HISS predicts that Co4RhNiAl6 (Imm2) (remark: doubtful) has an energy of mixing from Rh5NiAl6 and Co5NiAl6 in the Immm structure of -35.52 meV/atom.
MS-B86bl gives Pd17TaTi9 (I4mm) a density of states within about 0.4 eV of the Fermi level of 0.674 states/eV per atom.